Calculated properties

Task: estimate the optB88-vdW result for hexagonal diplatinum silicide (under 5 GPa).
Answer: calculated band gap 0.00 eV

Q: What does PBE give for TiWO5 in Amm2 ((001) biaxial strain, ε_∥ = +3.6%, ε_⊥ = 0)?
A: The calculated band gap is 0.00 eV.